Calculated properties

Formula; Symmetry; Case; Theory; Cell efficiency under the lamp [%]; Open-circuit voltage under the lamp [V]; Short-circuit current per watt under the lamp [mA/W]; Fill factor under the lamp [%]
CuCd₂GaTe₄; #82; light: lamp, lifetime: 1, gap: HSE06, bands: semilocal; a photovoltaic cell's simulation (drift-diffusion, with HSE06's gap and AMSET on r2SCAN's bands); 7.72; 0.29; 451; 59